compound; symmetry; method; remark; result
cubic Ti₄Pt₂O; Fd3̄m; r²SCAN; -; "titanium 3d occupation number per atom 2.8; occupied Ti 3d band center relative to the Fermi level -2.38 eV; platinum 5d occupation number per atom 8.8; occupied Pt 5d band center relative to the Fermi level -4.49 eV; oxygen 2p occupation number per atom 4.9; occupied O 2p band center relative to the Fermi level -7.22 eV"
C13H14F3NO3; P21; r2SCAN+rVV10; -; E(VB) − E(VB−1) 0.03 eV
rhombohedral K₄SrBr₆; R3̄c; r2SCAN+rVV10; -; "effective mass of conduction electrons within the a–b plane 0.39 m₀; electron effective mass along the c axis 0.37 m₀"
monoclinic CdSnSbP; Cc; r2SCAN+rVV10; -; "n-type DOS effective mass 0.038 m₀; conduction-band effective DOS at 300 K 1.9e+17 cm⁻³; energy of the next conduction band above the lowest one 0.94 eV; hole effective mass m_h* 0.25 m₀; DOS effective mass m*_DOS (holes) 0.32 m₀; N_V (300 K) 4.6e+18 cm⁻³"
Mg2GeS4; Pnma; r²SCAN; -; "avg. Bader charge (Mg) 1.71 e; avg. Bader charge (Ge) 1.45 e; avg. Bader charge (S) -1.22 e"
monoclinic K₃IBrCl; P2₁/m; r2SCAN+rVV10; -; electron effective mass m* 0.40 m₀
monoclinic Bi₃IrS₆; P2₁/m; r2SCAN+rVV10; -; "B/G 2.39; longitudinal wave speed c_L 3.01 km/s; shear-wave speed c_s 1.56 km/s; average sound speed v_avg 1.75 km/s; Debye temperature 181 K; minimum lattice thermal conductivity κ_min 0.41 W m-1 K-1"
monoclinic NiCu₄Zn; C2/m; r²SCAN; -; "Re ε_r at 633 nm wavelength -12; ε_2 at 633 nm 18"
orthorhombic Ca₃RhAs₂; Pnma; r²SCAN; -; "avg. Bader charge (Ca) 1.38 e; avg. Bader charge (Rh) -0.98 e; avg. Bader charge (As) -1.57 e"
monoclinic La₃CSe₂; C2/c; r2SCAN+rVV10; -; enthalpy of formation -1.59 eV/atom
orthorhombic Sr₂ZrSe₄; Pbam; r2SCAN+rVV10; -; "first-order pressure coefficient of the electronic gap -43.5 meV/GPa; calculated volume deformation potential of the band gap a_V 2.16 eV; calculated logarithmic volume derivative of the minimum direct bandgap 2.16 eV; bulk modulus 49.7 GPa"
tetragonal Ca₄ScGa₅; P4/mmm; r²SCAN; -; average volume per atom 23.0 Å^3/atom
trigonal NaTlZrF₆; P3̄1c; r2SCAN shifted to the HSE06 gap; -; "n(0) 1.52; clamped-ion dielectric permittivity ε(∞) 2.30; refractive index at 589 nm 1.53; long-wavelength Δn 0.003; birefringence value (Δn) at λ = 589 nm 0.003; Abbe value 46"
tetragonal Ca₂NiRhGe₂; P4̄m2; r²SCAN; -; "interband ε_2 at 0.5 eV 44; interband ε_2 at 0.75 eV 29; interband ε_2 at 1 eV 17; interband ε_2 at 1.25 eV 15; interband ε_2 at 1.5 eV 14; interband ε_2 at 2 eV 14"
orthorhombic LiY₄AgO₈; Cmmm; r²SCAN; -; "n-type DOS effective mass 3.6 m₀; conduction-band effective DOS at 300 K 1.7e+20 cm⁻³; energy of the next conduction band above the lowest one 3.91 eV; hole effective mass m_h* 1.6 m₀; DOS effective mass m*_DOS (holes) 4.9 m₀; N_V (300 K) 2.7e+20 cm⁻³"
monoclinic LiSrIBr₂; P2₁/m; HSE06; -; calculated band gap 5.25 eV
hexagonal YScZn₄; P6/mmm; r²SCAN; -; "elastic stiffness constant C11 183 GPa; elastic stiffness constant C12 43.1 GPa; elastic stiffness constant C13 41.7 GPa; elastic stiffness constant C33 124 GPa; elastic stiffness constant C44 47.9 GPa"
Fe6Ge2P; P-62m; r²SCAN; -; "mean atoms-in-molecules (AIM) basin volume for Fe 10.8 Å3; mean atoms-in-molecules (AIM) basin volume for Ge 14.8 Å3; mean atoms-in-molecules (AIM) basin volume for P 13.0 Å3"
MgNi2RhN; P4/mmm; r²SCAN; -; "elastic stiffness constant C11 303 GPa; elastic stiffness constant C12 146 GPa; elastic stiffness constant C13 135 GPa; elastic stiffness constant C33 329 GPa; elastic stiffness constant C44 49.0 GPa; elastic stiffness constant C66 65.5 GPa"
orthorhombic Sr₅CaAl₂O₈F₂; Fmm2; r²SCAN; -; "mean atoms-in-molecules (AIM) basin volume for Sr 15.8 Å3; mean atoms-in-molecules (AIM) basin volume for Ca 11.6 Å3; mean atoms-in-molecules (AIM) basin volume for Al 3.5 Å3; mean atoms-in-molecules (AIM) basin volume for O 15.6 Å3; mean atoms-in-molecules (AIM) basin volume for F 12.7 Å3"
tetragonal CuSnSeF; P4/nmm; r2SCAN shifted to the HSE06 gap; -; "calculated energy difference ΔE (absorption onset minus band gap) 0.79 eV; direct absorption onset at α = 10 μm⁻¹ 2.17 eV; coefficient of direct absorption for 589 nm light 2.5 per μm; theoretical maximum power conversion efficiency of a 0.5 μm thick solar cell from direct absorption 11.8 %"
monoclinic NaTlN; C2/m; r²SCAN; -; average volume per atom 21.0 Å^3/atom
ZnGeF4; P-1; r2SCAN+rVV10; -; calculated band gap 4.36 eV
corkite (PbFe₃(PO₄)(SO₄)(OH)₆); -; r2SCAN+U; -; bulk modulus 73 GPa
tetragonal Ta₄MnCo; I422; r²SCAN; -; "interband ε_2 at 0.5 eV 84; interband ε_2 at 0.75 eV 71; interband ε_2 at 1 eV 51; interband ε_2 at 1.25 eV 42; interband ε_2 at 1.5 eV 36; interband ε_2 at 2 eV 27"
Sr3CoN3; P63/m; r²SCAN; -; "effective mass of conduction electrons within the a–b plane 0.32 m₀; electron effective mass along the c axis 1.6 m₀"
tetragonal UOBr₄; I4/m; r2SCAN+rVV10; -; "distance to the convex hull 9 meV/atom; cohesive energy (E_coh) 4.15 eV/atom; calculated density 5.25 g/cc; formation energy with SOC -1.727 eV/atom"
orthorhombic ZrZnIn; Cmmm; r²SCAN; metallic, and in good metals electrons carry most of the heat; "B/G 1.62; longitudinal wave speed c_L 4.85 km/s; shear-wave speed c_s 2.82 km/s; average sound speed v_avg 3.13 km/s; Debye temperature 346 K; minimum lattice thermal conductivity κ_min 0.80 W m-1 K-1"
orthorhombic SrCu₆Ga₆; Immm; r²SCAN; -; "Sr 4d partial density of states at the Fermi level per eV per Sr atom 0.58; Cu 3d partial density of states at the Fermi level per eV per Cu atom 0.11; Ga 4s partial density of states at the Fermi level per eV per Ga atom 0.053; Ga 4p partial density of states at the Fermi level per eV per Ga atom 0.30"
monoclinic Li₂USn₃Se₆; C2/m; r2SCAN+rVV10; -; average volume per atom 25.4 Å^3/atom
MgNi2Si2; I4/mmm; r²SCAN; -; average volume per atom 13.8 Å^3/atom
tetragonal Ca₂InGe₂; P4/mbm; r²SCAN; -; "indium 5s occupation number per atom 1.3; occupied In 5s band center relative to the Fermi level -5.62 eV; indium 5p occupation number per atom 2.4; occupied In 5p band center relative to the Fermi level -2.70 eV; germanium 4s occupation number per atom 1.5; occupied Ge 4s band center relative to the Fermi level -8.36 eV"